Calculated properties

boron arsenide (BAs) [F-43m, #216] (under a constant hydrostatic tension of 2 GPa, in tension along [111], other stresses relaxed, stress and strain counted from the hydrostatic state) was studied in HSE06 on r²SCAN geometries (remark: on a coarse k-mesh that may miss the band edges), where its Eg at the highest stress reached with r2SCAN equals 1.16 eV.

Within HSE06 on r²SCAN geometries, an ordered alloy with Si on 1 of 8 In sites in InP [F-43m] (neutral In7SiP8 cell of symmetry F-43m, in tension along [111], other stresses relaxed) (remark: on a coarse k-mesh that may miss the band edges) is found to have a band gap at the r2SCAN peak stress (highest occupied to lowest unoccupied level, zero if the solute adds carriers) of 0.00 eV.

Within r²SCAN, (10-10) cleavage through a layer of substitutional S on N sites in aluminum nitride (AlN) [P6₃mc, #186] (wurtzite structure, 1.62 S per nm² or 1 per 4 primitive cells of the plane, neutral cell, cut between atomic planes 1.79 Å apart, with Al and N outermost on both sides) (remark: on a k-mesh that may miss the band edges) is found to have a theoretical Eg (rigid opening δ = 0.25 Å) of 0.59 eV, a theoretical Eg (rigid opening δ = 0.45 Å) of 0.39 eV, a theoretical Eg (rigid opening δ = 0.65 Å) of 0.18 eV, a theoretical Eg (rigid opening δ = 0.9 Å) of 0.00 eV, a theoretical Eg (rigid opening δ = 1.4 Å) of 0.00 eV and a theoretical Eg (rigid opening δ = 2.2 Å) of 0.00 eV.

Within r²SCAN, CdSe [P63mc] (wurtzite structure, in tension along [2-1-10], other stresses relaxed) (remark: on a k-mesh that may miss the band edges) is found to have a theoretical energy gap Eg at tensile strain ε = 22.5% of 0.95 eV and a theoretical energy gap Eg at tensile strain ε = 23.1% of 0.94 eV.

Within r²SCAN, an ordered alloy with Sb on 1 of 16 Ge sites in Ge [Fd-3m] (neutral Ge15Sb cell of symmetry R3m, in tension along [111], other stresses relaxed) (remark: on a k-mesh that may miss the band edges) is found to have a theoretical HOMO–LUMO gap under 0% tensile strain (zero if the dopant introduces carriers) of 0.00 eV, a theoretical HOMO–LUMO gap under 1% tensile strain (zero if the dopant introduces carriers) of 0.00 eV, a theoretical HOMO–LUMO gap under 2.5% tensile strain (zero if the dopant introduces carriers) of 0.00 eV, a theoretical HOMO–LUMO gap under 5% tensile strain (zero if the dopant introduces carriers) of 0.00 eV, a theoretical HOMO–LUMO gap under 7.5% tensile strain (zero if the dopant introduces carriers) of 0.00 eV and a theoretical HOMO–LUMO gap under 10% tensile strain (zero if the dopant introduces carriers) of 0.00 eV.

A periodically ordered alloy containing 1 Mn_Ga per 8 Ga lattice sites in gallium arsenide (GaAs) [F-43m, #216] (neutral Ga7MnAs8 cell of symmetry F-43m, in tension along [111], other stresses relaxed) was studied in HSE06 on r²SCAN geometries (remark: on a coarse k-mesh that may miss the band edges), where its band gap at the r2SCAN peak stress (highest occupied to lowest unoccupied level, zero if the solute adds carriers) equals 0.00 eV.

Within r²SCAN, indium arsenide (InAs) [F-43m, #216] (in biaxial tension in (110), equal strains in the plane, free along its normal) (remark: on a k-mesh that may miss the band edges) is found to have a theoretical Eg (ε_biaxial = 10%) of 0.00 eV, a theoretical Eg (ε_biaxial = 12%) of 0.00 eV, a theoretical Eg (ε_biaxial = 14%) of 0.00 eV, a theoretical Eg (ε_biaxial = 16%) of 0.00 eV, a theoretical Eg (ε_biaxial = 18%) of 0.00 eV and a theoretical Eg (ε_biaxial = 20%) of 0.00 eV.

Within r²SCAN, calcium oxide (CaO) [Fm-3m, #225] (in shear on (111) along [11-2], other stresses relaxed) (remark: on a k-mesh that may miss the band edges) is found to have a theoretical band-gap energy under 17.5% shear deformation of 3.69 eV.

Within r²SCAN, zinc sulfide (ZnS) [P6₃mc, #186] (wurtzite structure, in tension along [2-1-10], other stresses relaxed) (remark: on a k-mesh that may miss the band edges) is found to have a theoretical energy gap Eg at tensile strain ε = 0% of 2.76 eV, a theoretical energy gap Eg at tensile strain ε = 1% of 2.72 eV, a theoretical energy gap Eg at tensile strain ε = 2.5% of 2.67 eV, a theoretical energy gap Eg at tensile strain ε = 5% of 2.58 eV, a theoretical energy gap Eg at tensile strain ε = 7.5% of 2.49 eV and a theoretical energy gap Eg at tensile strain ε = 10% of 2.41 eV.

Decohesion between adjacent (010) planes in gallium oxide (Ga₂O₃) [C2/m, #12] (β-gallia-type structure, axes b < c < a, β = 104°, cut between atomic planes 1.52 Å apart, with Ga and O outermost on both sides) was studied in r²SCAN (remark: on a k-mesh that may miss the band edges), where its theoretical Eg (rigid opening δ = 1.4 Å) equals 0.53 eV, its theoretical Eg (rigid opening δ = 1.9 Å) equals 0.18 eV, its theoretical Eg (rigid opening δ = 2.6 Å) equals 0.07 eV and its theoretical Eg (rigid opening δ = 3.6 Å) equals 0.06 eV.

Within HSE06 on r²SCAN geometries, titanium dioxide (TiO₂) [I4₁/amd, #141] (anatase structure, in shear on (010) along [100], other stresses relaxed) (remark: past the first instability in r2SCAN; on a coarse k-mesh that may miss the band edges) is found to have an Eg at the highest stress reached with r2SCAN of 3.04 eV.

Within r²SCAN, zinc oxide (ZnO) [P6₃mc, #186] (wurtzite structure, under a constant hydrostatic pressure of 4 GPa, in tension along [0001], other stresses relaxed, stress and strain counted from the hydrostatic state) (remark: on a k-mesh that may miss the band edges) is found to have a theoretical energy gap Eg at tensile strain ε = 0% of 1.27 eV, a theoretical energy gap Eg at tensile strain ε = 1% of 1.25 eV, a theoretical energy gap Eg at tensile strain ε = 2.5% of 1.21 eV, a theoretical energy gap Eg at tensile strain ε = 5% of 1.14 eV, a theoretical energy gap Eg at tensile strain ε = 7.5% of 1.04 eV and a theoretical energy gap Eg at tensile strain ε = 10% of 0.92 eV.